With MACE-MPA-0 (machine-learned potential), we obtain for Cr3Pb [Pm-3n] (remark: without LO-TO splitting) a highest zone-center phonon frequency of 187 cm⁻¹.

Calculations on CaMnN2 [P63/mmc] (+1% biaxial strain in the (11-20) plane) with PBE yield a net magnetic moment of 0.74 μB per atom.

Calculations on Pd5Al3 [Pbam] (-1.5% biaxial strain in the (010) plane) with PBEsol yield a longest distance from Pd to its first shell of neighbours of 3.035 Å and a strain normal to the (010) plane of 1.411 %.

With PBEsol, we obtain for PbSe2O5 [P21/c] a hole mass (harmonic mean over directions) of 1.464 m_e.